crystal & case & functional & remark & result \\
\hline
TiN(100) (clean surface) & bis(ethylcyclopentadienyl)ruthenium adsorbed on a full inhibitor layer of 2,2,6,6-tetramethyl-3,5-heptanedione (enol) (bound by Hthd → C11H19O2* + ½ H2; 1.7 per nm²), 1.78 nm² supercell & transition-state theory on rev-vdW-DF2//r2SCAN+rVV10 & not checked against measurements; its electronic state is in doubt; with estimated vibrations & log10 of the molecular desorption rate constant in s⁻¹ at 150 °C 12.2 \\
amorphous HfO$_{2}$ film surface with an areal OH density of 6.7/nm² & reaction O-[C3H9Si]* + ZrCl4 → O-ZrCl3* + [C3H9Si]Cl at a full inhibitor layer of (dimethylamino)trimethylsilane (bound by SiMe3(NMe2) + H* → SiC3H9* + C2H7N; 2.5 per nm²), at a gas pressure of 10 Pa, in a 1.19 nm² simulation cell & transition-state theory on HSE06-D3(BJ)//r2SCAN+rVV10 & not checked against measurements; one patch of a glass that a learned potential made; with estimated vibrations & log10 k$_{fwd}$ (k$_{fwd}$ in s⁻¹, adsorbed reactant) at 250 °C 0.4 \\